Calculated properties

Cs2CaTe2 (Ibam, #72) | DFT (PBEsol) | E_f -1.25 eV atom⁻¹
InGa5N6 (P31m, #157) | DFT (PBEsol) | E_f -0.47 eV atom⁻¹